Computed values

- gaseous MoO(NMe2)⁻, triplet, anion of: (dimethylamido)oxomolybdenum: ωB97X-D3(BJ) ZPE 2.276 eV